TASK predicts that a near-interface C_O defect in a-Al2O3/In2O3(001) (bixbyite) (6.2 Å into the bixbyite In2O3 from interface 1) (remark: one site in one model; a metastable level in HSE06; the defect moves or rebonds away from this site; a nearby site is lower; a lower state of another sort isn't counted; includes a wider rearrangement of the stack; an unsure charge correction; the same calculation in HSE06 missed its lab check) has a +5/+4 ionization level above the VBM of bixbyite In2O3 of 0.87 eV.